Simulation summary

Calculations on an O_P center in zincblende GaP (#216) (charge 0, spin 1/2, about C3v symmetry, nucleus: P with 4 Ga at 2.36 Å, 5.95 Å from the atom with the most spin, mean of 3 alike) with PBEsol on HSE06 geometries (remark: the isotropic part lacks core polarization; in a test radical the isotropic part was over 25% off the all-electron value) yield an isotropic hfcc a(³¹P) of 54.1 MHz and a ³¹P dipolar HFC A_dip (A∥ = A_iso + 2A_dip) of 4.87 MHz.
Calculations on the gas-phase dissociation Au(PF3)⁻ → Au⁻ + PF3 with ωB97M-V//ωB97X-D3(BJ) (remark: not checked against measurements) yield a ΔE_diss(0 K) of 0.65 eV.